DFT results

Compound	Symmetry	System	experiment	Method	Remark	Result
Al3In2N5	Immm	-	-	DFT (PBEsol)	-	volume 10.2 Å³ per atom
Ba3Cu6SiGe2	C2/m, monoclinic	under biaxial strain of +2.25% in the (001) plane	-	HSE06 hybrid DFT	-	density of states within about 0.4 eV of the Fermi level 0.282 states/eV per atom; mean in-plane stress, positive in tension 3.042 GPa
AlW7	P4/mmm, tetragonal	-	-	GFN1-xTB (tight binding)	-	elastic constant C44 153.3 GPa; Poisson's ratio (Hill average) 0.315; longitudinal speed of sound in a polycrystal 4.924 km/s; transverse speed of sound in a polycrystal 2.559 km/s; elastic Debye temperature 334.4 K
Mg3Cd3Se2Te4	P3m1, trigonal	-	-	r2SCAN meta-GGA	-	elastic constant C13 28.30 GPa; elastic constant C33 68.98 GPa; elastic constant C44 12.52 GPa; Poisson's ratio (Hill average) 0.344; longitudinal speed of sound in a polycrystal 3.617 km/s; transverse speed of sound in a polycrystal 1.764 km/s
ordered Sr2Ta0.5Nb0.5NO3	Amm2, orthorhombic	-	-	DFT (PBEsol)	doubtful	hole mass (harmonic mean over directions) 0.469 m_e
Zn3Ge	Immm	-	-	DFT (PBEsol)	-	volume 15.9 Å³ per atom
NbPt6Zn	Amm2	-	-	PET-OMat-S (machine-learned potential)	-	transverse speed of sound in a polycrystal 2.198 km/s; elastic Debye temperature 293.5 K
alpha-trizinc diphosphide	P42/nmc, tetragonal	uniaxial [001] strain of +1.2%	-	DFT (PBEsol)	-	energy relative to the unstrained cell 0.562 meV/atom; uniaxial stress, positive in tension 1.070 GPa
Rb2FeSe2	Ibam	-	-	HSE06 hybrid DFT	-	magnetic moment 0.80 μB per atom
ScSeCl	Pmmn	on the lattice of ScSCl	-	r2SCAN meta-GGA	-	calculated band gap 1.51 eV
chalcopyrite zinc tin diarsenide	-	under biaxial strain of +1.5% in the (001) plane	unstrained ZnSnAs2 (I-42d): band gap = 0.7 eV	HSEsol	-	calculated smallest direct gap 0.421 eV
PtCoSn	C2/m, monoclinic	-	-	MACE-MPA-0 (machine-learned potential)	-	volume 15.7 Å³ per atom
Rb2LaYO4	P2/m	-	-	SevenNet-0+D3(BJ) (machine-learned potential)	-	volume 18.3 Å³ per atom
Ti2Co3Ni2Al3	P4mm, tetragonal	at 2 GPa	-	PBEsol+SOC	-	density of states within about 0.2 eV of the Fermi level 0.783 states/eV per atom; largest spin moment on one atom 0.061 μB; largest orbital moment on one atom, in size 0.002 μB
InAl2As3	Cm	Cm order	-	HSE06 hybrid DFT	-	volume 24.6 Å³ per atom
Ga5AlAs2Sb4	C2, monoclinic	-	-	PET-MAD-S 1.6 (machine-learned potential)	-	shear modulus (Hill average) 32.98 GPa; Young's modulus (Hill average) 82.21 GPa; Poisson's ratio (Hill average) 0.246; Vickers hardness (empirical estimate) 4.980 GPa; longitudinal speed of sound in a polycrystal 4.328 km/s; transverse speed of sound in a polycrystal 2.511 km/s